| crystal | space group | case | functional | remark | result | measured |
|---|---|---|---|---|---|---|
| Hf2NbCN2 | P3m1 | - | LDA | - | density of states within about 0.2 eV of the Fermi level 0.292 states/eV per atom | - |
| ordered Si0.5Sn0.5 | R-3m | - | MS2 | - | density of states within about 0.2 eV of the Fermi level 0.158 states/eV per atom; mean Fermi velocity 4.231 10⁵ m/s | - |
| WTaGe2Si2 | P4/mmm | - | PBE | - | density of states within about 0.2 eV of the Fermi level 0.261 states/eV per atom | - |
| NiAs-type SnCu | - | +2.4% (0001) biaxial strain | r2SCAN | - | density of states within about 0.2 eV of the Fermi level 0.305 states/eV per atom; mean Fermi velocity 11.67 10⁵ m/s; Drude plasma energy (mean over directions) 8.213 eV; Drude plasma energy (in the basal plane) 8.499 eV; Drude plasma energy (along c) 7.611 eV; resistivity times mean free path, ρλ (mean over directions) 9.207 10⁻¹⁶ Ω m² | - |
| IrSe2 (iridium diselenide) | P42/mnm | - | PBEsol | - | density of states within about 0.2 eV of the Fermi level 1.093 states/eV per atom | - |
| Ca2N (dicalcium nitride) | R-3m | under 3 GPa pressure | LDA | - | density of states within about 0.2 eV of the Fermi level 0.314 states/eV per atom; mean Fermi velocity 4.312 10⁵ m/s | - |
| Pd (palladium) | - | - | PBEsol | - | density of states within about 0.2 eV of the Fermi level 2.120 states/eV per atom; mean Fermi velocity 2.957 10⁵ m/s; shear modulus (Hill average) 53.22 GPa; Young's modulus (Hill average) 146.9 GPa; elastic constant C11 245.7 GPa; elastic constant C12 182.9 GPa | shear modulus 44.1 GPa (polycrystal, 293 K), Young's modulus 117 GPa (fcc), C11 222.13 GPa (single crystal, 293 K, ultrasonic), C12 173.5 GPa (single crystal) |
| Heusler HfPd2Ga | - | - | r2SCAN | - | density of states within about 0.2 eV of the Fermi level 0.533 states/eV per atom; mean Fermi velocity 4.696 10⁵ m/s | - |
| Hf2ZrC3 | P-3m1 | on the lattice of Hf2TiC3 | PBEsol | - | density of states within about 0.2 eV of the Fermi level 0.138 states/eV per atom | - |
| YRu2Si2 | I4/mmm | - | r2SCAN | - | density of states within about 0.2 eV of the Fermi level 0.446 states/eV per atom; Drude plasma energy (mean over directions) 4.679 eV; Drude plasma energy (in the basal plane) 4.209 eV; Drude plasma energy (along c) 5.501 eV; resistivity times mean free path, ρλ (mean over directions) 13.50 10⁻¹⁶ Ω m²; resistivity times mean free path, ρλ (in the basal plane) 16.37 10⁻¹⁶ Ω m² | - |
| rock-salt NbC | Fm-3m | at 2.5 GPa | PBEsol | - | density of states within about 0.2 eV of the Fermi level 0.358 states/eV per atom; mean Fermi velocity 8.257 10⁵ m/s; shear modulus (Hill average) 217.8 GPa; Young's modulus (Hill average) 536.3 GPa; elastic constant C11 742.8 GPa; elastic constant C12 127.3 GPa | NbC (Fm-3m) at ambient pressure: shear modulus 182 GPa, Young's modulus 580 GPa; NbC (rock salt, Fm-3m) at ambient pressure: C11 620 GPa (single crystal), C12 200 GPa (single crystal) |
| BiScInN3 | I4mm | - | PBE | - | density of states within about 0.2 eV of the Fermi level 0.111 states/eV per atom | - |
| A15 trivanadium silicide | Pm-3n | - | LAK | - | density of states within about 0.2 eV of the Fermi level 1.339 states/eV per atom | - |
| HfMoC | P3m1 | - | PBE | - | density of states within about 0.2 eV of the Fermi level 0.660 states/eV per atom; mean Fermi velocity 2.181 10⁵ m/s | - |
| Ag2CuTi | P3m1 | - | rev-vdW-DF2 | - | density of states within about 0.2 eV of the Fermi level 0.582 states/eV per atom; mean Fermi velocity 4.373 10⁵ m/s | - |
| L12 Pt3Zn | Pm-3m | - | PBEsol | - | density of states within about 0.2 eV of the Fermi level 0.847 states/eV per atom; mean Fermi velocity 4.493 10⁵ m/s; Drude plasma energy (mean over directions) 6.467 eV; resistivity times mean free path, ρλ (mean over directions) 6.780 10⁻¹⁶ Ω m² | - |
| Nb2CN | P-6m2 | lattice fixed to that of Zr2CN | r2SCAN | - | density of states within about 0.2 eV of the Fermi level 0.462 states/eV per atom | - |
| SnTe (tin telluride) | R-3m | lattice fixed to that of GeTe | WC | doubtful | density of states within about 0.2 eV of the Fermi level 0.112 states/eV per atom | - |
| LaNi | Cmcm | - | PBE | - | density of states within about 0.2 eV of the Fermi level 0.832 states/eV per atom; mean Fermi velocity 3.947 10⁵ m/s | - |
| B2 rhodium aluminide | Pm-3m | - | WC | - | density of states within about 0.2 eV of the Fermi level 0.270 states/eV per atom; mean Fermi velocity 5.150 10⁵ m/s | - |
| AlB2-type titanium diboride | P6/mmm | - | revPBE | - | density of states within about 0.2 eV of the Fermi level 0.126 states/eV per atom | - |
| Zr3Sc | Pm-3m | - | LDA (VWN) | - | density of states within about 0.2 eV of the Fermi level 1.467 states/eV per atom; mean Fermi velocity 3.582 10⁵ m/s | - |
| B2 ZrRu | - | +1.5% (001) biaxial strain | PBE | - | density of states within about 0.2 eV of the Fermi level 0.317 states/eV per atom; Drude plasma energy (mean over directions) 4.563 eV; Drude plasma energy (in the basal plane) 4.534 eV; Drude plasma energy (along c) 4.621 eV; resistivity times mean free path, ρλ (mean over directions) 17.64 10⁻¹⁶ Ω m²; resistivity times mean free path, ρλ (in the basal plane) 17.73 10⁻¹⁶ Ω m² | - |
| α-zirconium | P63/mmc | - | PBE | - | density of states within about 0.2 eV of the Fermi level 1.034 states/eV per atom; mean Fermi velocity 3.339 10⁵ m/s | - |